DFT results

W in Im-3m, Ar on W's site at the ⟨100⟩ edge dislocation, ⟨100⟩(011) slip system, dislocation line along ⟨011⟩, one defect every 8.9 Å along the dislocation
functional: GGA-PBEsol
Ar nearest-neighbour distance at the dislocation core: 2.51 Å
Loewdin partial charge of the argon atom at the dislocation core: 0.33 e
separation between the most favourable binding site and the centre of the dislocation core: 1.5 Å
excess Voronoi volume of its most stable site in the clean dislocation core: 24.5 %